First-principles data

compound & symmetry & case & theory & remark & energy cost of forming a single kink [meV] & estimated mean separation of thermally excited kinks (25 °C, independent-kink approximation) [nm] & estimated mean separation of thermally excited kinks (200 °C, independent-kink approximation) [nm] & estimated mean separation of thermally excited kinks (400 °C, independent-kink approximation) [nm] \\
\hline
cubic Al & Fm$\bar{3}$m, cubic & single B-step kink (close-packed step, triangular microfacet) on (111), from the unreconstructed (9 11 5) vicinal surface, kink spacing 7.1 Å, terrace width 8.2 Å & RPBE on rescaled PBEsol geometries & the same calculation in r2SCAN+rVV10 missed its lab check; not converged with the slab's thickness or the k-mesh & 71 & 2.5 & 1.1 & 0.76 \\